- Ga1 In1 O4 Zn1 [P2/m, no. 10], (N_O + F_O) complex, Ga and Zn ordered in rows, charge +1, spin 1/2, on the O site with 2 Ga and 2 Zn at a mean 2.03 Å and the O site with 3 In and 1 Zn at a mean 2.12 Å, about Cs symmetry, nucleus: Ga with 4 O at 1.87 to 2.21 Å and 1 N at 1.92 Å, 1.92 Å from the atom with the most spin, mean of 2 alike: r2SCAN on HSE06 geometries CQ(⁶⁹Ga) 21.6 MHz, Voronoi atomic spin population ρ -0.009 electrons
- bare W(110), reaction [C2H5S]* + MoCl5 → Cl* + [C2H5S]MoCl4 at a full inhibitor layer of ethanethiol (bound by EtSH → C2H5S* + ½ H2; 6.1 per nm²), 1.48 nm² cell, gas at 10 Pa: transition-state theory on rev-vdW-DF2//r2SCAN+rVV10 (remark: not checked against measurements; each molecule is taken to wait as the bound ion; the adsorbed precursor is ionized, so this holds only at about one per cell; with estimated vibrations) log10(r_net / s⁻¹) per site at 250 °C, competing reactions neglected -10.5, log10(r_net / s⁻¹) per site at 400 °C, competing reactions neglected -8.5, log10(r_net / s⁻¹) per site at 550 °C, competing reactions neglected -7.2
- amorphous Si3N4 with 4.3 NH2 and 4.3 NH per nm², reaction Ru(chd)(CO)3 → Ru(chd)(CO)2* + CO (Ru(chd)(CO)3 = tricarbonyl(1,3-cyclohexadiene)ruthenium) at a full inhibitor layer of butanal (bound by butanal → C4H8O*; 0.9 per nm²), 1.16 nm² cell: HSE06-D3(BJ)//r2SCAN+rVV10 (remark: not checked against measurements; its edge-sharing tetrahedra may be unusually reactive; one patch of a glass that a learned potential made; the slab has a lower form) ΔEr for forming the adsorbed products from the non-interacting reactants 0.05 eV, E(separated products) − E(separated reactants) 0.30 eV
- the reaction CH3CC* → CH2CC* + H* on Al-terminated Al3Ta(110): RPBE//rev-vdW-DF2 (remark: not checked against measurements) ΔE_rxn (species adsorbed separately) 0.75 eV
- 6.0 HF/nm² adsorbed on hydroxylated monoclinic ZrO2(-111) with an initial bridging-OH coverage of 4.5 nm⁻², 1.33 nm² supercell: r2SCAN+rVV10 (remark: a rebuilt layer, which a real surface needn't reach) vacuum-level shift ΔE_vac from the unmodified surface, with the slab-interior potential as reference 0.25 eV
- oxygen vacancy in an O-rich W(110)/a-Al2O3/W(110) stack (6.2 additional O per nm²), within the amorphous Al2O3 layer, d = 7.5 Å from the electrode's outermost plane, interface 1, 3 Al neighbours, 8.8×10¹³ cm^-2: r2SCAN meta-GGA (remark: one site in one model; includes a wider rearrangement of the stack; a lone defect's would differ; not checked against measurements) defect formation energy, EF set by the metal electrode, μ from the total energy of the O2 molecule 5.75 eV, O scavenging energy, site to electrode interstitial (negative if favorable) 6.13 eV, reaction energy for moving this site's oxygen atom to the nearer interface (negative = exothermic) 1.34 eV
- Ta(CH3O)2(NH)*-to-Ta(CH3OH)(CH3O)N* step on an ε-TaN(10-11) slab terminated by N atoms: r2SCAN+rVV10//rev-vdW-DF2 (remark: the same calculation in rev-vdW-DF2 missed its lab check) activation energy (Ea) relative to the adsorbed reactant state 1.97 eV
- c-In2O3, Cr_In defect, C2-symmetric In site, charge +1, 2 unpaired electrons, no free-carrier scattering: HSE06 (partly with r2SCAN force constants) + T-matrix and Boltzmann transport (remark: the same calculation in r2SCAN missed its lab check on dopants that give free carriers; the defect's scattering is probably a little low; leaves out scattering by the defect's spin or reorientation) defect concentration giving ΔκL/κL,0 = −10% at room temperature 1.8e+20 cm^-3
- m-HfO2, (F_i + F_O) complex, charge -1, spin 1/2, on the O site with 3 Hf at a mean 2.08 Å, about C1 symmetry, nucleus: Hf with 7 O at 2.05 to 2.26 Å, 3.42 Å from the atom with the most spin: HSE06 hybrid DFT (remark: hardly checked against measurements for such a metal; the orbital term is left out, and may be large; the isotropic part lacks core polarization) ¹⁷⁷Hf principal hyperfine coupling constant (smallest in magnitude) 20.9 MHz, intermediate-magnitude principal value of the ¹⁷⁷Hf hyperfine tensor 22.3 MHz, largest-magnitude principal value of the ¹⁷⁷Hf hyperfine tensor 22.8 MHz
- scission of surface-bound AlH(CH3)Cl into surface-bound AlHCl and CH3 on the Al/Co termination of CoAl(110): rev-vdW-DF2 (remark: this method missed its lab check; no saddle, as the path falls straight to the products) energy of the highest point on the proposed path relative to the adsorbed reactant 0.22 eV, maximum energy along the proposed reaction path, relative to the gas-phase reactant -2.51 eV
- SiMe3Cl adsorbed on Ge(100)-(2×1), with one Cl on each dimer atom, molecular adsorption, coverage 0.78 nm⁻²: RPBE-D3//r2SCAN+rVV10 (remark: not checked against measurements) E_slab+ads − E_slab − E_ads,free -0.28 eV
- amorphous SiO2 with 4.1 OH per nm², C atom (bonded to 2 N, and to Si of the surface) of intact adsorbed 1,3-dimethylimidazol-2-ylidene, coverage 0.69 per nm²: PBEsol ΔSCF on r2SCAN+rVV10 geometries (remark: not checked against measurements; one small patch, and a learned potential made the glass; the surface is metastable, as it has a lower form; at best metastable, as a reacted form is lower) core-level C 1s binding-energy shift (relative to C bonded to 2 N in gaseous IMe) 1.99 eV
- amorphous In-Ga-Zn oxide (In:Ga:Zn = 3:1:2), O atom (bonded to 3 In and 1 Zn; 3.21 Å from the defect) at interstitial H (charge +1; as a hydroxyl; nearest metals Zn at 2.4 Å, In at 2.5 Å, In at 2.7 Å, Ga at 3.0 Å and In at 3.0 Å): LAK on r2SCAN geometries (remark: such values missed their lab check; a learned potential made the glass) ¹⁷O quadrupole coupling C_Q (eQV_zz/h) 2.72 MHz
- CsCl-type RuSi, (111) surface orientation, [10-1] transport direction, no grain boundaries, purely diffuse surface scattering: r2SCAN + a Boltzmann size-effect model (remark: not checked against measurements; its bulk resistivity comes from a calculation that missed its lab check) electrical resistivity at T = 295 K for a square cross-section interconnect line with 5 nm width 41.1 μΩ cm, electrical resistivity at T = 295 K for a square cross-section interconnect line with 10 nm width 22.8 μΩ cm, electrical resistivity at T = 295 K for a square cross-section interconnect line with 20 nm width 13.6 μΩ cm
- the reaction SiH4* → SiH3* + H* on Si-terminated tetragonal MoSi2(112): r2SCAN+rVV10//rev-vdW-DF2 (remark: the same calculation in rev-vdW-DF2 missed its lab check) activation energy (Ea) relative to the adsorbed reactant state 0.39 eV, transition-state energy referenced to the vapor-phase reactant 0.16 eV
- nonpolar o-phase (Pbcn) Hf0.5Zr0.5O2 (101) film with 5 layers of metal ions and vacuum on both sides, Miller indices referred to a 4.9 × 5.7 × 5.2 Å cell, alternating Hf and Zr planes, clean surface: r2SCAN+rVV10 (remark: not checked against measurements; it may have no barrier to the lower form; only metastable; the k-mesh can miss a band edge) surface ionization potential on the side where the vacuum level lies higher 6.68 eV, ionisation potential referenced to the lower of the two faces' vacuum levels 6.31 eV, E_vac − E_CBM at the surface with the higher vacuum level 2.42 eV, electron affinity relative to the lower of the film's two vacuum levels 2.05 eV, calculated band gap (counting any surface states) 4.26 eV